Computed values

With r2SCAN+rVV10, we obtain for CsSiF5 (C2) a shear modulus G of 3 GPa and an E of 8 GPa.
Calculations on PbLa₃Sb₄Se₄S₈ (P1) with r2SCAN+rVV10 yield a shear modulus G of 24 GPa and an E of 63 GPa.
Calculations on Ti9O2N4 (P-3c1) with r²SCAN yield a shear modulus G of 139 GPa and an E of 347 GPa.
With r2SCAN+U, we obtain for iron vanadate (FeVO₄) (Cmcm) a shear modulus G of 57 GPa and an E of 143 GPa.
Calculations on HgZn₂Si₃As₆ (C2) with r²SCAN yield a shear modulus G of 44 GPa and an E of 109 GPa.
Calculations on Ca₂TeSe (Pmmn) with r2SCAN+rVV10 yield a shear modulus G of 32 GPa and an E of 77 GPa.
With r2SCAN+rVV10, we obtain for Na₂Y₂Cd₃ (I4/mmm) a shear modulus G of 13 GPa and an E of 32 GPa.
With r²SCAN, we obtain for Sc₄TiTaC₅ (Cm) a shear modulus G of 124 GPa and an E of 296 GPa.
With r2SCAN+rVV10, we obtain for Hg₉Zn₁₁Se₁₆S₄ (I4̄) a shear modulus G of 21 GPa and an E of 58 GPa.
Calculations on NaAlGeSe₄ (I222) with r2SCAN+rVV10 yield a shear modulus G of 12 GPa and an E of 31 GPa.
With r²SCAN, we obtain for TiBi₂ (Fddd) a shear modulus G of 39 GPa and an E of 100 GPa.
Calculations on Co₄Sc₃Cr₂V₃O₁₆ (P1) with r²SCAN yield a shear modulus G of 66 GPa and an E of 177 GPa.
Calculations on ZnMoN2 (P63/mmc) with r²SCAN yield a shear modulus G of 121 GPa and an E of 317 GPa.
Calculations on Sr₄AcAsSe₄ (I4/m) with r2SCAN+rVV10 yield a shear modulus G of 32 GPa and an E of 79 GPa.
With r2SCAN+rVV10, we obtain for Ba₂Sr₂AuBi₂ (R3̄m) a shear modulus G of 13 GPa and an E of 33 GPa.
Calculations on Mg₂Cu₃Ge (P4₁32) with r²SCAN yield a shear modulus G of 60 GPa and an E of 150 GPa.